[r²SCAN] rhombohedral LiCoV4O8 [R-3m, no. 166], neutral vacant O site (Va_O): change in net spin moment caused by a single vacancy = 0.00 μB
[r2SCAN+rVV10] Rb2HgCd2Te4 [I222], neutral Cd vacancy: change in net spin moment caused by a single vacancy = 0.00 μB
[r²SCAN] monoclinic Li5CoN3 [C2/m, no. 12], neutral vacant N site (Va_N): change in net spin moment caused by a single vacancy = 0.88 μB
[r²SCAN] tetragonal AlGe3V8O16 [P-4m2, no. 115], neutral vacant O site (Va_O): change in net spin moment caused by a single vacancy = 0.27 μB